DFT results

Bi$_{6}$O$_{8}$S (space group No. 12), (100)-oriented surface by r2SCAN => valence band maximum below the vacuum level 4.45 eV